Calculated properties

| compound | symmetry | method | remark | enthalpy of formation [eV atom⁻¹] | experimental value |
|---|---|---|---|---|---|
| MgZn2O3 | Cm | DFT (LDA) | doubtful: it includes the strain energy of another functional's geometry | -2.00 | - |
| Bi2Sb2Se3Te3 | Cm | r2SCAN+rVV10 | doubtful: it includes the strain energy of another functional's geometry | -0.24 | - |
| PtPd3SiGe3 | Pm | DFT (PBEsol) | doubtful: it includes the strain energy of another functional's geometry | -0.53 | - |
| IrScCaSrO6 | F-43m | DFT (PBEsol) | - | -2.44 | - |
| Pb2ZrHfO6 | P4/mmm | DFT (PBEsol) | doubtful: it includes the strain energy of another functional's geometry | -2.58 | - |
| GaIn2ScO6 | R3 | DFT (r2SCAN) | doubtful: it includes the strain energy of another functional's geometry | -2.39 | - |
| Ru6WTa | P4/mmm | PET-OMat-S (machine-learned potential) | - | -0.11 | - |
| NaO | P-62m | MACE-MPA-0+D3(BJ) (machine-learned potential) | - | -1.31 | formation enthalpy -510.9 kJ/mol for Na2O2 (298 K) |
| Sc4YN5 | I4/m | PET-OMAD-S (machine-learned potential) | - | -2.02 | - |
| InGaSb2 | Cm | LAK | doubtful: it includes the strain energy of another functional's geometry | -0.28 | - |
| InAlN2 | Pna21 | PET-MAD-S 1.6 (machine-learned potential) | - | -0.87 | - |
| half-Heusler yttrium platinum antimonide | - | DFT (PBE) | - | -1.22 | - |
| Bi2Cd3 | Pn-3m | DFT (PBE) | doubtful: it includes the strain energy of another functional's geometry | 0.19 | - |
| In4P3N | P-43m | DFT (LDA) | - | -0.12 | - |
| Sn2GeSiO8 | Pmmm | DFT (PBE) | - | -1.71 | - |
| Cu2NI | P-4m2 | DFT (PBE) | - | 0.49 | - |
| HgFeAl4Se8 | F-43m | DFT (PBEsol) | - | -0.62 | - |
| AlTlPAs | Pmn21 | DFT (PBE) | - | -0.17 | - |
| ordered ReS0.5Se1.5 | P3m1 | PBE+D3(BJ) | - | -0.17 | - |
| In4Sr | I4/mmm | DFT (PBE) | doubtful: it includes the strain energy of another functional's geometry | -0.26 | - |
| ordered Pd2Ge0.5Si0.5 | P-6m2 | DFT (PBEsol) | doubtful: it includes the strain energy of another functional's geometry | -0.50 | - |
| SnMgLi2 | P63/mmc | DFT (r2SCAN) | - | -0.36 | - |
| SnZrSrBaO6 | F-43m | DFT (PBEsol) | - | -2.89 | - |
| ordered Ga0.25Al0.75Sb | Pmm2 | DFT (r2SCAN) | - | 0.09 | - |
| bismuth ferrite (BiFeO3) | R3m | DFT (PBE) | - | -1.21 | - |
| RhCo | P-6m2 | MS2 | doubtful: it includes the strain energy of another functional's geometry | 0.07 | - |
| SnHf3 | Fm-3m | DFT (PBE) | - | 0.03 | - |
| ordered Mg0.4Zn0.6O | R3m | DFT (PBEsol) | - | -1.96 | - |
| MoRu2Si6 | I4/mmm | DFT (LDA) | - | -0.41 | - |
| WZrO4 | P2/c | DFT (PBE) | - | -2.42 | - |
| V2NbHfO8 | C2/m | RPBE | doubtful: it includes the strain energy of another functional's geometry | -2.55 | - |
| ordered Al0.8In0.2N | R-3m | PET-OMat-S (machine-learned potential) | - | -0.87 | - |